Computed values

LDA (VWN) gives FeCuAl (P4/nmm) an electronic DOS in a window of about ±0.2 eV centered on the Fermi energy of 0.491 states/eV per atom, a spin polarization near EF of -6.54 % and a maximum local spin moment of 1.951 Bohr magnetons.
r²SCAN gives Ag3Sb (Pmmn) (+2.25% biaxial strain in the (010) plane, other dimensions held) an electronic DOS in a window of about ±0.2 eV centered on the Fermi energy of 0.196 states/eV per atom, an E_strained − E_unstrained of 10.20 meV/atom and a half-trace of the in-plane stress tensor (compression negative) of 3.511 GPa.
GGA-PBEsol predicts that B20 PdAl (biaxial ε∥ = +2%, (001) plane) has an electronic DOS in a window of about ±0.2 eV centered on the Fermi energy of 0.265 states/eV per atom, an E_strained − E_unstrained of 9.394 meV/atom and a half-trace of the in-plane stress tensor (compression negative) of 5.178 GPa.
HSE06 predicts that tetragonal Ti2Pt2NiCuAl2 (P-4m2, no. 115) ([001] axis strained uniaxially by -1%) has an electronic DOS in a window of about ±0.2 eV centered on the Fermi energy of 0.390 states/eV per atom, an E_strained − E_unstrained of 0.344 meV/atom and a uniaxial stress (tension positive) of -0.409 GPa.
HSEsol gives tetragonal YMnSi (P4/nmm, no. 129) an electronic DOS in a window of about ±0.2 eV centered on the Fermi energy of 0.432 states/eV per atom, a spin polarization near EF of -14.04 % and a maximum local spin moment of 3.828 Bohr magnetons.
HSE12s+SOC gives cubic CaLiLuIn (F-43m, no. 216) an electronic DOS in a window of about ±0.2 eV centered on the Fermi energy of 0.511 states/eV per atom, a Fermi-surface average of vF of 4.783 10⁵ m/s, a shear modulus (VRH average) of 30.01 GPa, an E_Hill of 71.88 GPa, a c11 of 65.15 GPa and a c12 of 26.89 GPa.
HSE06 gives cubic Mg6Zn2N (Fm-3m, no. 225) an electronic DOS in a window of about ±0.2 eV centered on the Fermi energy of 0.289 states/eV per atom.
r²SCAN gives tetragonal InRh2Si (P4/mmm, no. 123) an electronic DOS in a window of about ±0.2 eV centered on the Fermi energy of 0.286 states/eV per atom, a Fermi-surface average of vF of 6.136 10⁵ m/s, an isotropically averaged Drude plasma energy of 5.269 eV, a bare in-plane plasma frequency ωp,ab of 4.853 eV, an ωp ∥ c of 6.014 eV and a direction-averaged resistivity scaling figure of merit (ρ0λ) of 15.00 10⁻¹⁶ Ω m².
GGA-PBEsol gives Sr2FeAuP2 (P-6m2) (remark: not the ground state) an electronic DOS in a window of about ±0.2 eV centered on the Fermi energy of 0.812 states/eV per atom, a spin polarization near EF of -77.86 %, a shear modulus (VRH average) of 35.88 GPa, an E_Hill of 91.86 GPa, a c11 of 135.6 GPa and a c12 of 57.05 GPa.
r²SCAN predicts that WC-type ZrTe ([11-20] axis strained uniaxially by -0.75%) has an electronic DOS in a window of about ±0.2 eV centered on the Fermi energy of 0.142 states/eV per atom, an E_strained − E_unstrained of 0.402 meV/atom and a uniaxial stress (tension positive) of -0.738 GPa.
LDA gives cubic ScNi4Cu (F-43m, no. 216) an electronic DOS in a window of about ±0.2 eV centered on the Fermi energy of 1.001 states/eV per atom.
GGA-PBEsol predicts that SrAuAl3 (I4mm) has an electronic DOS in a window of about ±0.2 eV centered on the Fermi energy of 0.378 states/eV per atom, a shear modulus (VRH average) of 39.41 GPa, an E_Hill of 100.3 GPa, a c11 of 121.4 GPa, a c12 of 31.96 GPa and a c13 of 60.62 GPa.